[binary-encounter-Bethe (BEB) theory on G0W0 levels//ωB97X-D3(BJ)] gaseous RuI2, name: ruthenium diiodide (remark: not checked against measurements): total electron-impact ionization cross section Q_ion(10 eV) = 0.199 Å², total electron-impact ionization cross section Q_ion(12 eV) = 2.14 Å², total electron-impact ionization cross section Q_ion(15 eV) = 5.44 Å², total electron-impact ionization cross section Q_ion(20 eV) = 9.58 Å², total electron-impact ionization cross section Q_ion(30 eV) = 14.2 Å², total electron-impact ionization cross section Q_ion(50 eV) = 16.8 Å²
[binary-encounter-Bethe (BEB) theory on G0W0 levels//ωB97X-D3(BJ)] gaseous Mo(O2CH)3, name: tris(formato)molybdenum (remark: not checked against measurements): total electron-impact ionization cross section Q_ion(10 eV) = 0.148 Å², total electron-impact ionization cross section Q_ion(12 eV) = 0.500 Å², total electron-impact ionization cross section Q_ion(15 eV) = 2.17 Å², total electron-impact ionization cross section Q_ion(20 eV) = 5.74 Å², total electron-impact ionization cross section Q_ion(30 eV) = 11.8 Å², total electron-impact ionization cross section Q_ion(50 eV) = 17.6 Å²
[binary-encounter-Bethe (BEB) theory on G0W0 levels//ωB97X-D3(BJ)] gaseous Ni(PF3)4, name: tetrakis(trifluorophosphine)nickel (remark: not checked against measurements): total electron-impact ionization cross section Q_ion(10 eV) = 0.0854 Å², total electron-impact ionization cross section Q_ion(12 eV) = 0.502 Å², total electron-impact ionization cross section Q_ion(15 eV) = 1.30 Å², total electron-impact ionization cross section Q_ion(20 eV) = 4.14 Å², total electron-impact ionization cross section Q_ion(30 eV) = 12.0 Å², total electron-impact ionization cross section Q_ion(50 eV) = 20.9 Å²
[binary-encounter-Bethe (BEB) theory on G0W0 levels//ωB97X-D3(BJ)] gaseous RhCl2(OH), name: dichloro(hydroxo)rhodium (remark: not checked against measurements; a ground state's spin is unsure): total electron-impact ionization cross section Q_ion(10 eV) = 0.00188 Å², total electron-impact ionization cross section Q_ion(12 eV) = 0.513 Å², total electron-impact ionization cross section Q_ion(15 eV) = 2.26 Å², total electron-impact ionization cross section Q_ion(20 eV) = 5.56 Å², total electron-impact ionization cross section Q_ion(30 eV) = 9.96 Å², total electron-impact ionization cross section Q_ion(50 eV) = 13.6 Å²
[binary-encounter-Bethe (BEB) theory on G0W0 levels//ωB97X-D3(BJ)] gaseous Si(nBu)Cl2, name: butyldichlorosilicon (remark: not checked against measurements): total electron-impact ionization cross section Q_ion(10 eV) = 0.188 Å², total electron-impact ionization cross section Q_ion(12 eV) = 0.525 Å², total electron-impact ionization cross section Q_ion(15 eV) = 2.93 Å², total electron-impact ionization cross section Q_ion(20 eV) = 8.11 Å², total electron-impact ionization cross section Q_ion(30 eV) = 15.3 Å², total electron-impact ionization cross section Q_ion(50 eV) = 20.8 Å²
[binary-encounter-Bethe (BEB) theory on Hartree-Fock orbitals with an ωB97M-V threshold] gaseous MoO2, name: molybdenum dioxide (remark: not checked against measurements): total electron-impact ionization cross section Q_ion(10 eV) = 0.0788 Å², total electron-impact ionization cross section Q_ion(12 eV) = 0.327 Å², total electron-impact ionization cross section Q_ion(15 eV) = 0.914 Å²
[binary-encounter-Bethe (BEB) theory on G0W0 levels//ωB97X-D3(BJ)] gaseous SnCl3(NMe2), name: trichloro(dimethylamido)tin (remark: not checked against measurements): total electron-impact ionization cross section Q_ion(10 eV) = 0.0807 Å², total electron-impact ionization cross section Q_ion(12 eV) = 0.361 Å², total electron-impact ionization cross section Q_ion(15 eV) = 2.79 Å², total electron-impact ionization cross section Q_ion(20 eV) = 7.96 Å², total electron-impact ionization cross section Q_ion(30 eV) = 15.1 Å², total electron-impact ionization cross section Q_ion(50 eV) = 20.7 Å²
[binary-encounter-Bethe (BEB) theory on G0W0 levels//ωB97X-D3(BJ)] gaseous tmeda, name: tetramethylethylenediamine (remark: not checked against measurements): total electron-impact ionization cross section Q_ion(10 eV) = 0.504 Å², total electron-impact ionization cross section Q_ion(12 eV) = 1.14 Å², total electron-impact ionization cross section Q_ion(15 eV) = 3.15 Å², total electron-impact ionization cross section Q_ion(20 eV) = 8.12 Å², total electron-impact ionization cross section Q_ion(30 eV) = 15.6 Å², total electron-impact ionization cross section Q_ion(50 eV) = 21.8 Å²
[binary-encounter-Bethe (BEB) theory on G0W0 levels//ωB97X-D3(BJ)] gaseous CoI, name: cobalt monoiodide (remark: not checked against measurements): total electron-impact ionization cross section Q_ion(10 eV) = 0.428 Å², total electron-impact ionization cross section Q_ion(12 eV) = 1.35 Å², total electron-impact ionization cross section Q_ion(15 eV) = 2.72 Å², total electron-impact ionization cross section Q_ion(20 eV) = 4.47 Å², total electron-impact ionization cross section Q_ion(30 eV) = 6.82 Å², total electron-impact ionization cross section Q_ion(50 eV) = 8.66 Å²
[binary-encounter-Bethe (BEB) theory on G0W0 levels//ωB97X-D3(BJ)] gaseous IrI(CO), name: carbonyliodoiridium (remark: not checked against measurements; a ground state's spin is unsure): total electron-impact ionization cross section Q_ion(10 eV) = 0.418 Å², total electron-impact ionization cross section Q_ion(12 eV) = 1.74 Å², total electron-impact ionization cross section Q_ion(15 eV) = 4.16 Å², total electron-impact ionization cross section Q_ion(20 eV) = 7.42 Å², total electron-impact ionization cross section Q_ion(30 eV) = 11.7 Å², total electron-impact ionization cross section Q_ion(50 eV) = 14.6 Å²
[binary-encounter-Bethe (BEB) theory on G0W0 levels//ωB97X-D3(BJ)] gaseous Zn(OEt)2, name: diethoxozinc (remark: not checked against measurements): total electron-impact ionization cross section Q_ion(10 eV) = 0.0139 Å², total electron-impact ionization cross section Q_ion(12 eV) = 0.593 Å², total electron-impact ionization cross section Q_ion(15 eV) = 2.00 Å², total electron-impact ionization cross section Q_ion(20 eV) = 5.53 Å², total electron-impact ionization cross section Q_ion(30 eV) = 11.0 Å², total electron-impact ionization cross section Q_ion(50 eV) = 16.1 Å²
[binary-encounter-Bethe (BEB) theory on Hartree-Fock orbitals with an ωB97M-V threshold] gaseous HfH(vinyl)3, name: hydridotrivinylhafnium (remark: not checked against measurements): total electron-impact ionization cross section Q_ion(10 eV) = 0.0606 Å², total electron-impact ionization cross section Q_ion(12 eV) = 1.32 Å²
[binary-encounter-Bethe (BEB) theory on G0W0 levels//ωB97X-D3(BJ)] gaseous WO2Me, name: methyldioxotungsten (remark: not checked against measurements): total electron-impact ionization cross section Q_ion(10 eV) = 0.0690 Å², total electron-impact ionization cross section Q_ion(12 eV) = 0.305 Å², total electron-impact ionization cross section Q_ion(15 eV) = 1.38 Å², total electron-impact ionization cross section Q_ion(20 eV) = 3.90 Å², total electron-impact ionization cross section Q_ion(30 eV) = 7.31 Å², total electron-impact ionization cross section Q_ion(50 eV) = 10.2 Å²
[binary-encounter-Bethe (BEB) theory on G0W0 levels//ωB97X-D3(BJ)] gaseous IrH2, name: iridium dihydride (remark: not checked against measurements): total electron-impact ionization cross section Q_ion(10 eV) = 0.413 Å², total electron-impact ionization cross section Q_ion(12 eV) = 1.28 Å², total electron-impact ionization cross section Q_ion(15 eV) = 2.83 Å², total electron-impact ionization cross section Q_ion(20 eV) = 4.94 Å², total electron-impact ionization cross section Q_ion(30 eV) = 7.29 Å², total electron-impact ionization cross section Q_ion(50 eV) = 8.78 Å²
[binary-encounter-Bethe (BEB) theory on G0W0 levels//ωB97X-D3(BJ)] gaseous WOCl, name: chlorooxotungsten (remark: not checked against measurements): total electron-impact ionization cross section Q_ion(10 eV) = 0.115 Å², total electron-impact ionization cross section Q_ion(12 eV) = 0.539 Å², total electron-impact ionization cross section Q_ion(15 eV) = 1.89 Å², total electron-impact ionization cross section Q_ion(20 eV) = 4.31 Å², total electron-impact ionization cross section Q_ion(30 eV) = 7.30 Å², total electron-impact ionization cross section Q_ion(50 eV) = 9.61 Å²
[binary-encounter-Bethe (BEB) theory on Hartree-Fock orbitals with an ωB97M-V threshold] gaseous WO2(NEt2)2, name: bis(diethylamido)dioxotungsten (remark: not checked against measurements): total electron-impact ionization cross section Q_ion(10 eV) = 0.303 Å², total electron-impact ionization cross section Q_ion(12 eV) = 0.722 Å², total electron-impact ionization cross section Q_ion(15 eV) = 2.44 Å², total electron-impact ionization cross section Q_ion(20 eV) = 8.61 Å², total electron-impact ionization cross section Q_ion(30 eV) = 18.7 Å², total electron-impact ionization cross section Q_ion(50 eV) = 27.9 Å²
[binary-encounter-Bethe (BEB) theory on G0W0 levels//ωB97X-D3(BJ)] gaseous RuMeCl2, name: dichloro(methyl)ruthenium (remark: not checked against measurements): total electron-impact ionization cross section Q_ion(10 eV) = 0.0227 Å², total electron-impact ionization cross section Q_ion(12 eV) = 0.505 Å², total electron-impact ionization cross section Q_ion(15 eV) = 2.68 Å², total electron-impact ionization cross section Q_ion(20 eV) = 6.53 Å², total electron-impact ionization cross section Q_ion(30 eV) = 11.5 Å², total electron-impact ionization cross section Q_ion(50 eV) = 15.2 Å²
[binary-encounter-Bethe (BEB) theory on G0W0 levels//ωB97X-D3(BJ)] gaseous SnH2Et2, name: diethyldihydridotin (remark: not checked against measurements): total electron-impact ionization cross section Q_ion(10 eV) = 0.0405 Å², total electron-impact ionization cross section Q_ion(12 eV) = 0.730 Å², total electron-impact ionization cross section Q_ion(15 eV) = 2.74 Å², total electron-impact ionization cross section Q_ion(20 eV) = 6.99 Å², total electron-impact ionization cross section Q_ion(30 eV) = 12.8 Å², total electron-impact ionization cross section Q_ion(50 eV) = 16.8 Å²
[binary-encounter-Bethe (BEB) theory on G0W0 levels//ωB97X-D3(BJ)] gaseous RuBr2(CO)3, name: dibromotricarbonylruthenium (remark: not checked against measurements): total electron-impact ionization cross section Q_ion(10 eV) = 0.303 Å², total electron-impact ionization cross section Q_ion(12 eV) = 1.81 Å², total electron-impact ionization cross section Q_ion(15 eV) = 4.82 Å², total electron-impact ionization cross section Q_ion(20 eV) = 9.27 Å², total electron-impact ionization cross section Q_ion(30 eV) = 16.1 Å², total electron-impact ionization cross section Q_ion(50 eV) = 21.6 Å²
[binary-encounter-Bethe (BEB) theory on G0W0 levels//ωB97X-D3(BJ)] gaseous BMe(OH2), name: aqua(methyl)boron (remark: not checked against measurements): total electron-impact ionization cross section Q_ion(10 eV) = 0.0882 Å², total electron-impact ionization cross section Q_ion(12 eV) = 0.468 Å², total electron-impact ionization cross section Q_ion(15 eV) = 1.18 Å², total electron-impact ionization cross section Q_ion(20 eV) = 2.85 Å², total electron-impact ionization cross section Q_ion(30 eV) = 5.37 Å², total electron-impact ionization cross section Q_ion(50 eV) = 7.46 Å²
[binary-encounter-Bethe (BEB) theory on G0W0 levels//ωB97X-D3(BJ)] gaseous Rh(OH), name: hydroxorhodium (remark: not checked against measurements): total electron-impact ionization cross section Q_ion(10 eV) = 0.505 Å², total electron-impact ionization cross section Q_ion(12 eV) = 1.43 Å², total electron-impact ionization cross section Q_ion(15 eV) = 2.92 Å², total electron-impact ionization cross section Q_ion(20 eV) = 4.99 Å², total electron-impact ionization cross section Q_ion(30 eV) = 7.48 Å², total electron-impact ionization cross section Q_ion(50 eV) = 9.43 Å²
[binary-encounter-Bethe (BEB) theory on Hartree-Fock orbitals with an ωB97M-V threshold] gaseous Pt(OH)2, name: dihydroxoplatinum (remark: not checked against measurements; its ionization threshold is unsure; a ground state's spin is unsure): total electron-impact ionization cross section Q_ion(10 eV) = 0.00985 Å², total electron-impact ionization cross section Q_ion(12 eV) = 0.130 Å²
[binary-encounter-Bethe (BEB) theory on G0W0 levels//ωB97X-D3(BJ)] gaseous GeCl2(NH2), name: amidodichlorogermanium (remark: not checked against measurements): total electron-impact ionization cross section Q_ion(10 eV) = 0.0972 Å², total electron-impact ionization cross section Q_ion(12 eV) = 0.410 Å², total electron-impact ionization cross section Q_ion(15 eV) = 2.20 Å², total electron-impact ionization cross section Q_ion(20 eV) = 5.34 Å², total electron-impact ionization cross section Q_ion(30 eV) = 9.49 Å², total electron-impact ionization cross section Q_ion(50 eV) = 12.6 Å²
[binary-encounter-Bethe (BEB) theory on Hartree-Fock orbitals with an ωB97M-V threshold] gaseous BMe2(SiMe3), name: dimethyl(trimethylsilyl)borane (remark: not checked against measurements): total electron-impact ionization cross section Q_ion(10 eV) = 0.224 Å², total electron-impact ionization cross section Q_ion(12 eV) = 0.732 Å², total electron-impact ionization cross section Q_ion(15 eV) = 2.28 Å², total electron-impact ionization cross section Q_ion(20 eV) = 7.12 Å², total electron-impact ionization cross section Q_ion(30 eV) = 13.8 Å², total electron-impact ionization cross section Q_ion(50 eV) = 19.1 Å²